Task: estimate the HSE06 ΔSCF on r2SCAN geometries result for a Ga atom (with a share of the trapped electrons; neighbours O at 1.96, 2.05 and 2.11 Å; nearest metal Zn at 2.54 Å; 3.35 Å from the defect) at an O vacancy (charge 0; the missing O was bonded to 2 Ga and 1 Zn; nearest metals Ga at 1.1 Å, Zn at 2.1 Å, Ga at 2.8 Å, Ga at 3.0 Å and Ga at 3.2 Å) in non-crystalline InGaZnO₄ (remark: not checked against measurements; a learned potential made the glass).
Answer: core-level Ga 2p binding-energy shift (relative to its element's mean in the defect-free film) -0.38 eV